First-principles data

Zr3Ti2Zn, (110) film, about 9 Å thick, with V for the outermost Ti by PBEsol+DMFT → largest lasting moment of a d shell in the paramagnet 0.869 μB, largest instantaneous moment of a d shell 2.203 μB, mass enhancement of the quasiparticles 1.265
ferroelectric LiTaO3, point defect Co_{Ta}, 1 in 8 by PBEsol+DMFT → largest lasting moment of a d shell in the paramagnet 1.871 μB, largest instantaneous moment of a d shell 2.270 μB
ScCoP (P31m), neutral point defect V_{Co}, 27-atom cell by PBEsol+DMFT → largest lasting moment of a d shell in the paramagnet 0.544 μB, largest instantaneous moment of a d shell 1.468 μB
Rh2PtNi (P4/mmm) by PBEsol+DMFT → largest lasting moment of a d shell in the paramagnet 0.366 μB, largest instantaneous moment of a d shell 1.290 μB
NiCl2 (P63mc), point defect S_{Cl} (site 2 of 2), 1 in 16 by PBEsol+DMFT → largest lasting moment of a d shell in the paramagnet 1.869 μB, largest instantaneous moment of a d shell 1.906 μB
theta-Al2Cu (I4/mcm), Mn substituting for Cu, 6.25% Mn by PBEsol+DMFT → largest lasting moment of a d shell in the paramagnet 2.032 μB, largest instantaneous moment of a d shell 2.603 μB
MnCo2(010) surface (Cmcm), 12.7 Å film by PBEsol+DMFT → largest lasting moment of a d shell in the paramagnet 1.507 μB, largest instantaneous moment of a d shell 2.539 μB, mass enhancement of the quasiparticles 2.019
ZrPd3(100) surface (I4/mmm), 4.0 Å film by PBEsol+DMFT → largest lasting moment of a d shell in the paramagnet 0.016 μB, largest instantaneous moment of a d shell 0.746 μB, mass enhancement of the quasiparticles 1.015